compound, space group, theory, result
Sc6Fe2Pt, Immm, r2SCAN, formation energy -0.32 eV/atom
YPd9In2, P4/mmm, r2SCAN, colour CIELAB (L*) 82; colour CIELAB (a*) -5; colour CIELAB (b*) 1; colour CIELAB (C*) 5
palladium silver antimonide (PdAgSb₄), P2₁/c, r2SCAN, nearest neighbours (Pd–Sb) 2.68 Å; nearest neighbours (Ag–Sb) 2.79 Å
palladium zirconium sulfide (PdZr₂S₄), Cm, r2SCAN, mean Bader basin volume (Pd) 19.5 Å³; mean Bader basin volume (Zr) 12.5 Å³; mean Bader basin volume (S) 26.1 Å³
Mg₃CuGa₃ intermetallic, C2/m, r2SCAN, reflectance (450 nm) 69 %; reflectance (550 nm) 57 %; reflectance (633 nm) 59 %; reflectance (650 nm) 61 %
sodium lithium palladium chloride (NaLi₂PdCl₆), P1, r2SCAN, formation energy -1.45 eV/atom
calcium silver silicide (Ca₅Ag₂Si₂), Cmce, r2SCAN, plasma frequency 1.85 eV; rms Fermi velocity 2.50 ×10⁵ m/s; resistivity times mean free path 39.8 ×10⁻¹⁶ Ω m²; lowest plasma frequency 1.75 eV; highest plasma frequency 1.91 eV; resistivity times mean free path along best axis 37.2 ×10⁻¹⁶ Ω m²
sodium lead yttrium chloride (NaPbYCl₆), P3̄1c, r²SCAN+rVV10, hole mass (in the ab plane) 0.83 m_e; hole mass (along c) 0.85 m_e